Calculations on Co₂PtNi₃ (space group No. 156) (-3.6% biaxial strain in the (0001) plane, other dimensions held) with DFT-PBEsol yield a mean distance to the closest neighbouring atom of 2.415 angstrom, a shortest Pt–neighbor distance in the first coordination shell of 2.462 angstrom and a largest Pt–ligand distance in the first coordination shell of 2.617 angstrom.
Calculations on NiPtAg₄Cu₁₀ (space group No. 6) (+3% uniaxial strain along [001]) with DFT-HSE06 yield a calculated electronic band gap of 0.00 eV.